{"formula": "CsKO2Cl", "sg": "Cm, monoclinic", "case": "lattice fixed to that of CsRbO2Cl", "xc": "PBEsol", "remark": "without LO-TO splitting", "highest phonon wavenumber at q = 0 (without LO–TO splitting) [cm-1]": 1179}
{"formula": "HfPt2Se3Te3", "sg": "P3m1", "xc": "rVV10", "remark": "without LO-TO splitting", "highest phonon wavenumber at q = 0 (without LO–TO splitting) [cm-1]": 205}
{"formula": "AsPO4", "sg": "Cmcm, orthorhombic", "xc": "PBEsol", "remark": "without LO-TO splitting", "highest phonon wavenumber at q = 0 (without LO–TO splitting) [cm-1]": 1061}
{"formula": "ordered Mg0.4Zn0.6Te", "sg": "I-4m2, tetragonal", "case": "uniaxial [110] strain of +1.5%, laterally clamped", "xc": "r²SCAN", "remark": "without LO-TO splitting", "highest phonon wavenumber at q = 0 (without LO–TO splitting) [cm-1]": 298}